DFT results

r2SCAN gives Al₇BN₈ [Cm] (600 K) a median mean free path of heat carriers of 37 nm, a median speed of heat-carrying phonons of 6.2 km s⁻¹ and a thermal-conductivity-weighted median phonon lifetime of 5.6 ps.